Computed values

compound & symmetry & case & method & remark & highest Γ-point phonon frequency [cm-1] \\
\hline
VCo4Ge6 & I-42m & - & PET-OMat-S (machine-learned potential) & without LO-TO splitting & 334 \\
KMnC3N3 & Fm-3m & - & SevenNet-0 (machine-learned potential) & without LO-TO splitting & 1998 \\
Zr2MoAg & P4/mmm & - & N12 & without LO-TO splitting & 220 \\
Ta3Cr2Mo4 & P-3m1 & - & MACE-MPA-0 (machine-learned potential) & without LO-TO splitting & 227 \\
UHg2 & P6/mmm & biaxially strained by +2.4% in the (0001) plane & MACE-MPA-0 (machine-learned potential) & without LO-TO splitting & 103 \\
Be2Sn2P3As & C2 & - & GGA-PBEsol & without LO-TO splitting & 587 \\
Pb5Se4Te & I4/m & - & PET-OMat-S (machine-learned potential) & without LO-TO splitting & 122 \\
Ba2AlGeP & P21/m & - & GGA-PBEsol & without LO-TO splitting & 447 \\
Au2ZnIn3 & Pn-3m & - & HSE & without LO-TO splitting & 165 \\
Y3PtAg2 & P4/mmm & - & MACE-MPA-0 (machine-learned potential) & without LO-TO splitting & 146 \\
ScTaP2 & P4/mmm & - & GGA-PBEsol & without LO-TO splitting & 407 \\
Hg4S3Se & P-4m2 & - & Stillinger-Weber (force field) & without LO-TO splitting & 345 \\
CeCuIn2 & Cmcm & - & SevenNet-l3i5 (machine-learned potential) & doubtful: it relaxed to a cell whose proportions differ from the given one's by over 8%; without LO-TO splitting & 158 \\
Sn3InO & Cmcm & - & MACE-MPA-0 (machine-learned potential) & without LO-TO splitting & 227 \\
Ta6NbMo5 & Immm & - & MACE-MPA-0 (machine-learned potential) & without LO-TO splitting & 208 \\
Y2ScInN4 & Cmmm & - & GGA-PBEsol & without LO-TO splitting & 614 \\